{"formula": "K2BaSnI6", "sg": "R3", "xc": "DFT-PBEsol", "electron effective mass [m_0]": 0.78}
{"formula": "CsKSe", "sg": "P4/nmm", "case": "on the lattice of CsTlSe", "xc": "optB88-vdW", "electron effective mass [m_0]": 0.27}
{"formula": "LaGeTaO6", "sg": "P42nm", "xc": "OFR2", "remark": "doubtful", "electron effective mass [m_0]": 1.37}
{"formula": "PbSnZnSe₃", "sg": "P3m1, trigonal", "xc": "TASK", "electron effective mass [m_0]": 0.70}
{"formula": "ZnSe", "sg": "R-3m", "xc": "MVS", "electron effective mass [m_0]": 0.26, "lab value": "ZnSe (zincblende, F-43m): electron mass = 0.14 m_e"}
{"formula": "C₁₄H₁₄N₄O₄", "sg": "P-1, triclinic", "case": "+1.5% biaxial strain in the (001) plane", "xc": "HSE06+D3(BJ)", "remark": "doubtful", "electron effective mass [m_0]": 2.78}
{"formula": "BiSe₂", "sg": "C2/m, monoclinic", "case": "-2.4% uniaxial strain along [010]", "xc": "rev-vdW-DF2", "electron effective mass [m_0]": 0.20}
{"formula": "delafossite ScCuO2", "sg": "R-3m", "xc": "AM05", "electron effective mass [m_0]": 0.71}
{"formula": "BeTe", "sg": "F-43m, cubic", "case": "+1.6% biaxial strain in the (111) plane, other dimensions held", "xc": "mBJ", "electron effective mass [m_0]": 0.41}
{"formula": "ZnS", "sg": "P3m1", "xc": "DFT-PBEsol", "electron effective mass [m_0]": 0.17, "lab value": "ZnS (phase not stated): electron mass = 0.28 m_e (300 K)"}
{"formula": "Cs₂H₂Te", "sg": "C2/c, monoclinic", "case": "+2% biaxial strain in the (010) plane, other dimensions held", "xc": "DFT-PBEsol", "electron effective mass [m_0]": 0.55}
{"formula": "Na2BeGeSb2", "sg": "P3m1", "xc": "DFT (LDA)", "electron effective mass [m_0]": 0.27}